[r2SCAN] hexagonal MgCrN2 (P63/mmc, No. 194): mean electron mass = 2.00 electron masses
[r2SCAN] hexagonal Cs3B6H12S4Br (P63mc, No. 186): mean electron mass = 1.90 electron masses